First-principles data

Within DFT (r2SCAN), the (010) surface of NiSi (Pnma) (MnP-type structure, axes b < a < c, 16.7 Å slab, relaxed in the 1×1 cell, cut between atomic planes 1.67 Å apart, with Ni and Si outermost on both sides, for the Ni atom 1.62 Å below the outermost atom) is found to have an outward displacement from the bulk site of 0.00 Å, a lateral displacement from the bulk site of 0.03 Å, a Bader charge of -0.62 e and a shortest Ni-Si distance of 2.26 Å.